Simulation summary

Within SevenNet-l3i5 (machine-learned potential), MgSi2O5 in Cmcm is found to have an enthalpy of formation of -2.6 eV atom⁻¹.